Ba2Pd2SeS3 (space group Ima2) by DFT (r2SCAN) (remark: doubtful) → hole effective mass mh* harmonically averaged over directions 1.227 m_e
tetragonal Ba3ZnP2O (space group No. 123), under an applied pressure of 3 GPa by DFT-PBEsol (remark: doubtful: the gap is so narrow that the bands may be inverted) → hole effective mass mh* harmonically averaged over directions 0.236 m_e
calcite-type zinc carbonate by vdW-DF2 → hole effective mass mh* harmonically averaged over directions 1.880 m_e
rhombohedral rubidium azide (RbN3) (space group No. 166) by rSCAN (remark: doubtful) → hole effective mass mh* harmonically averaged over directions 2.241 m_e